Computed values

| compound | case | theory | remark | ⁷¹Ga NMR quadrupolar coupling parameter C_Q [MHz] |
|---|---|---|---|---|
| a-In-Ga-O (cation ratio In:Ga = 1:5) | Ga atom (bonded to 4 O; 2.64 Å from the defect) at an O vacancy holding one H (charge -1; as H on metal; the missing O was bonded to 3 Ga; nearest metals Ga at 1.8 Å, Ga at 1.8 Å, Ga at 2.0 Å, Ga at 3.3 Å and Ga at 3.6 Å) | HSE06 on r2SCAN geometries | such values missed their lab check; a learned potential made the glass; metals trap two of the electrons, and in HSE06 such forms are almost never as stable as charge +1 | 12.0 |